Computed values

Calculations on a (01-12)-oriented surface of MgHfO3 (R-3, #148) with r²SCAN yield an adsorption energy of F by the try's functional of 0.01 eV.